Relaxed structures from a DFT study of AlH3(N(CH3)3) adsorbed on Al-terminated RuAl(100) precovered with 7.4 CO per nm²

They can include metastable forms and reference structures, such as a clean host or a free molecule. Learned potentials proposed many of the starting structures, and made any amorphous part.

A slab (Al49C11H12NO8Ru36), relaxed in rev-vdW-DF2 with the first 48 atoms held:
117
Lattice="10.7907 0 0 -4.1503 9.9606 0 0 0 27.5" pbc="T T F"
Al 0 0 6
Al 4.15 0.83 6
Al 8.3 1.66 6
Al 1.66 2.49 6
Al 5.81 3.32 6
Al -0.83 4.15 6
Al 3.32 4.98 6
Al 7.471 5.81 6
Al 0.83 6.64 6
Al 4.98 7.471 6
Al -1.66 8.3 6
Al 2.49 9.131 6
Ru 2.075 0.415 7.496
Ru 6.225 1.245 7.496
Ru -0.415 2.075 7.496
Ru 3.735 2.905 7.496
Ru 7.886 3.735 7.496
Ru 1.245 4.565 7.496
Ru 5.395 5.395 7.496
Ru -1.245 6.225 7.496
Ru 2.905 7.056 7.496
Ru 7.055 7.886 7.496
Ru 0.415 8.716 7.496
Ru 4.565 9.546 7.496
Al 0 0 8.993
Al 4.15 0.83 8.993
Al 8.3 1.66 8.993
Al 1.66 2.49 8.993
Al 5.81 3.32 8.993
Al -0.83 4.15 8.993
Al 3.32 4.98 8.993
Al 7.471 5.81 8.993
Al 0.83 6.64 8.993
Al 4.98 7.471 8.993
Al -1.66 8.3 8.993
Al 2.49 9.131 8.993
Ru 2.075 0.415 10.489
Ru 6.225 1.245 10.489
Ru -0.415 2.075 10.489
Ru 3.735 2.905 10.489
Ru 7.886 3.735 10.489
Ru 1.245 4.565 10.489
Ru 5.395 5.395 10.489
Ru -1.245 6.225 10.489
Ru 2.905 7.056 10.489
Ru 7.055 7.886 10.489
Ru 0.415 8.716 10.489
Ru 4.565 9.546 10.489
Al 4.172 0.831 11.983
Al 8.281 1.658 11.997
Al 1.665 2.5 11.965
Al 5.821 3.301 11.995
Al -0.831 4.157 11.98
Al 3.316 4.989 11.972
Al 7.474 5.813 11.978
Al 0.83 6.629 11.977
Al 4.981 7.473 11.977
Al -1.658 8.29 11.973
Al 2.487 9.151 11.997
Al 6.621 9.953 11.966
Ru 2.044 0.408 13.462
Ru -0.386 2.08 13.488
Ru 3.731 2.924 13.478
Ru 7.888 3.746 13.503
Ru 1.248 4.559 13.517
Ru 5.394 5.407 13.498
Ru -1.244 6.229 13.517
Ru 2.905 7.048 13.506
Ru 7.061 7.888 13.51
Ru 0.416 8.695 13.493
Ru 4.564 9.539 13.504
Ru 6.224 1.245 13.664
Al 4.063 0.815 14.776
Al 8.409 1.686 14.836
Al 1.678 2.483 14.854
Al 5.792 3.404 14.877
Al -0.83 4.155 14.854
Al 3.319 4.985 14.855
Al 7.474 5.814 14.854
Al 0.828 6.628 14.863
Al 4.989 7.472 14.851
Al -1.654 8.311 14.856
Al 2.502 9.05 14.89
Al 6.631 9.955 14.85
Al 6.374 1.286 16.447
H 8.046 1.637 16.592
H 5.936 3.021 16.568
H 2.491 9.463 16.583
C 10.628 0.167 16.844
C 1.88 2.345 16.849
C -0.86 3.935 16.855
C 3.447 4.942 16.854
C 7.365 5.7 16.859
C 0.877 6.65 16.872
C 4.873 7.555 16.854
C -1.723 8.401 16.865
O 10.503 0.262 17.989
O 1.962 2.307 18.004
O -0.921 3.794 18
O 3.515 4.9 18.008
O 7.309 5.609 18.009
O 0.905 6.682 18.028
O 4.801 7.621 18.006
O -1.775 8.4 18.021
H 3.94 0.739 18.258
H 0.858 9.258 18.292
N 6.007 1.154 18.497
C 4.823 0.286 18.726
H 4.867 2.938 18.681
H 3.235 9.511 18.713
H 6.624 3.141 18.927
H 8.071 1.175 19.001
C 5.765 2.485 19.113
C 7.192 0.536 19.151
H 4.637 0.178 19.808
H 6.998 0.425 20.23
H 5.624 2.363 20.2

A slab (Al49C11H12NO8Ru36), relaxed in rev-vdW-DF2 with the first 48 atoms held:
117
Lattice="10.7907 0 0 -4.1503 9.9606 0 0 0 27.5" pbc="T T F"
Al 0 0 6
Al 4.15 0.83 6
Al 8.3 1.66 6
Al 1.66 2.49 6
Al 5.81 3.32 6
Al -0.83 4.15 6
Al 3.32 4.98 6
Al 7.471 5.81 6
Al 0.83 6.64 6
Al 4.98 7.471 6
Al -1.66 8.3 6
Al 2.49 9.131 6
Ru 2.075 0.415 7.496
Ru 6.225 1.245 7.496
Ru -0.415 2.075 7.496
Ru 3.735 2.905 7.496
Ru 7.886 3.735 7.496
Ru 1.245 4.565 7.496
Ru 5.395 5.395 7.496
Ru -1.245 6.225 7.496
Ru 2.905 7.056 7.496
Ru 7.055 7.886 7.496
Ru 0.415 8.716 7.496
Ru 4.565 9.546 7.496
Al 0 0 8.993
Al 4.15 0.83 8.993
Al 8.3 1.66 8.993
Al 1.66 2.49 8.993
Al 5.81 3.32 8.993
Al -0.83 4.15 8.993
Al 3.32 4.98 8.993
Al 7.471 5.81 8.993
Al 0.83 6.64 8.993
Al 4.98 7.471 8.993
Al -1.66 8.3 8.993
Al 2.49 9.131 8.993
Ru 2.075 0.415 10.489
Ru 6.225 1.245 10.489
Ru -0.415 2.075 10.489
Ru 3.735 2.905 10.489
Ru 7.886 3.735 10.489
Ru 1.245 4.565 10.489
Ru 5.395 5.395 10.489
Ru -1.245 6.225 10.489
Ru 2.905 7.056 10.489
Ru 7.055 7.886 10.489
Ru 0.415 8.716 10.489
Ru 4.565 9.546 10.489
Al 0.002 0.002 11.977
Al 4.155 0.811 11.997
Al 8.302 1.664 11.978
Al 1.661 2.469 11.966
Al 5.817 3.321 11.98
Al -0.841 4.147 11.972
Al 3.327 4.988 11.965
Al 7.46 5.806 11.977
Al 0.823 6.661 11.983
Al 4.99 7.47 11.972
Al -1.64 8.306 11.997
Al 2.468 9.133 11.995
Ru 2.07 0.411 13.504
Ru 6.234 1.251 13.504
Ru -0.415 2.081 13.509
Ru 3.729 2.933 13.488
Ru 7.889 3.737 13.517
Ru 1.25 4.534 13.462
Ru 5.388 5.396 13.517
Ru -1.265 6.218 13.493
Ru 2.924 7.059 13.478
Ru 7.048 7.882 13.506
Ru 4.576 9.549 13.498
Ru 0.415 8.714 13.665
Al 4.132 0.94 14.836
Al 1.658 2.478 14.85
Al 0.85 6.554 14.775
Al -0.002 0.008 14.851
Al 8.302 1.665 14.854
Al 5.815 3.322 14.854
Al -0.823 4.159 14.856
Al 3.307 4.994 14.854
Al 7.46 5.803 14.863
Al 4.985 7.471 14.855
Al -1.739 8.28 14.89
Al 2.574 9.146 14.878
Al 0.394 8.867 16.446
H 4.226 0.585 16.593
H -1.355 8.427 16.582
H 2.165 9.13 16.568
C 1.876 2.403 16.844
C 3.107 5.123 16.849
C 8.239 1.518 16.859
C 5.627 3.21 16.855
C -0.713 4.128 16.864
C 7.463 5.861 16.872
C 4.894 7.573 16.854
C -4.031 9.893 16.854
O 8.177 1.429 18.009
O 2.01 2.324 17.989
O 5.522 3.1 18
O -0.694 4.078 18.02
O 3.043 5.183 18.005
O 7.484 5.902 18.028
O 4.828 7.62 18.008
O -3.944 9.851 18.006
H 0.851 6.412 18.248
H -0.895 6.821 18.282
N 0.412 8.473 18.494
C 0.086 7.041 18.718
H 2.502 8.136 18.683
H -1.608 9.097 18.709
H 1.989 9.829 18.932
H 3.758 0.414 19
C 1.728 8.779 19.115
C -0.628 9.313 19.149
H 0.059 6.823 19.799
H 1.669 8.599 20.201
H -0.653 9.088 20.228

A slab (Al49C11H12NO8Ru36), relaxed in rev-vdW-DF2 with the first 48 atoms held:
117
Lattice="10.7907 0 0 -4.1503 9.9606 0 0 0 27.5" pbc="T T F"
Al 0 0 6
Al 4.15 0.83 6
Al 8.3 1.66 6
Al 1.66 2.49 6
Al 5.81 3.32 6
Al -0.83 4.15 6
Al 3.32 4.98 6
Al 7.471 5.81 6
Al 0.83 6.64 6
Al 4.98 7.471 6
Al -1.66 8.3 6
Al 2.49 9.131 6
Ru 2.075 0.415 7.496
Ru 6.225 1.245 7.496
Ru -0.415 2.075 7.496
Ru 3.735 2.905 7.496
Ru 7.886 3.735 7.496
Ru 1.245 4.565 7.496
Ru 5.395 5.395 7.496
Ru -1.245 6.225 7.496
Ru 2.905 7.056 7.496
Ru 7.055 7.886 7.496
Ru 0.415 8.716 7.496
Ru 4.565 9.546 7.496
Al 0 0 8.993
Al 4.15 0.83 8.993
Al 8.3 1.66 8.993
Al 1.66 2.49 8.993
Al 5.81 3.32 8.993
Al -0.83 4.15 8.993
Al 3.32 4.98 8.993
Al 7.471 5.81 8.993
Al 0.83 6.64 8.993
Al 4.98 7.471 8.993
Al -1.66 8.3 8.993
Al 2.49 9.131 8.993
Ru 2.075 0.415 10.489
Ru 6.225 1.245 10.489
Ru -0.415 2.075 10.489
Ru 3.735 2.905 10.489
Ru 7.886 3.735 10.489
Ru 1.245 4.565 10.489
Ru 5.395 5.395 10.489
Ru -1.245 6.225 10.489
Ru 2.905 7.056 10.489
Ru 7.055 7.886 10.489
Ru 0.415 8.716 10.489
Ru 4.565 9.546 10.489
Al 4.163 0.84 12.011
Al 8.261 1.641 11.978
Al 1.675 2.491 11.968
Al 5.81 3.299 11.989
Al -0.808 4.167 11.96
Al 3.32 4.97 11.982
Al 7.477 5.823 11.966
Al 0.83 6.651 11.988
Al 4.976 7.473 11.97
Al -1.649 8.294 11.979
Al 2.473 9.146 12.002
Al 6.637 9.946 11.962
Ru -0.426 2.065 13.441
Ru 7.929 3.752 13.449
Ru 2.065 0.407 13.494
Ru 1.255 4.558 13.521
Ru 5.398 5.409 13.488
Ru -1.235 6.227 13.513
Ru 2.902 7.047 13.516
Ru 7.057 7.885 13.499
Ru 0.409 8.72 13.543
Ru 4.559 9.529 13.493
Ru 6.208 1.249 13.639
Ru 3.735 2.924 13.62
Al 8.387 1.675 14.818
Al 1.526 2.445 14.841
Al 5.957 3.44 14.847
Al -0.824 4.147 14.843
Al 7.485 5.817 14.835
Al 4.996 7.473 14.849
Al 6.624 9.951 14.833
Al 3.331 5.04 14.913
Al 0.824 6.63 14.867
Al -1.67 8.3 14.866
Al 2.51 9.073 14.902
Al 4.054 0.813 14.958
C 3.755 2.81 15.628
Al 6.333 1.327 16.433
O 3.632 3.861 16.42
H 6.158 3.091 16.513
H 8.04 1.622 16.556
H 2.51 9.496 16.594
C -0.915 3.953 16.844
C 7.355 5.721 16.837
C 4.661 7.325 16.827
C 6.341 9.912 16.82
C 1.595 2.194 16.855
C 1.048 6.567 16.867
C -1.714 8.323 16.874
O 1.594 2.07 18.002
O -1.013 3.847 17.99
O 7.279 5.655 17.988
O 1.176 6.551 18.015
O 4.469 7.264 17.964
O -1.745 8.312 18.031
O 6.157 9.893 17.962
H 3.893 0.658 18.185
H 0.92 9.27 18.301
H 4.641 2.964 18.428
N 5.906 1.252 18.456
C 4.794 0.295 18.694
H 3.26 9.751 18.804
H 6.343 3.293 18.854
H 7.941 1.485 19.022
C 5.512 2.589 18.98
C 7.116 0.779 19.182
H 4.594 0.214 19.775
H 5.267 2.5 20.052
H 6.894 0.708 20.259
